DFT results

copper (Cu) (space group Fm3̄m), Ag-P complex formed by replacing two Cu atoms with one Ag and one P, cell with 108 lattice sites, actual separation 3.61 Å, nominal site separation 3.57 Å, 4 mutual host neighbours by r²SCAN => excess relaxation volume of the pair over the two separated defects combined -0.2 Å^3, greatest distance moved by a host atom 0.08 Å, net Bader charge of silver -0.17 e, minimum Ag-Cu distance 2.58 Å, offset Δr(Ag) from the lattice site 0.03 Å, net Bader charge of phosphorus -0.57 e
Ru (space group P63/mmc), Cl-N pair (Cl off-centre on a vacant Ru site and interstitial N), 96-site supercell, 3.52 Å apart, sharing no host neighbours, Cl beside 3 Ru, N beside 6 Ru by r²SCAN => excess relaxation volume of the pair over the two separated defects combined -0.3 Å^3, greatest distance moved by a host atom 0.15 Å, net Bader charge of chlorine -0.48 e, minimum Cl-Ru distance 2.29 Å, offset Δr(Cl) from the lattice site 0.56 Å, net Bader charge of nitrogen -1.10 e